First-principles data

We ran ωB97X-D3(BJ) on gaseous TiCl4(NMe3)⁻ (doublet, anion of: tetrachloro(trimethylamine)titanium) and found that its maximum Hirshfeld net spin (α − β) at any one chlorine centre is 0.03 and its Hirshfeld spin population on the trimethylamine ligand is 0.02.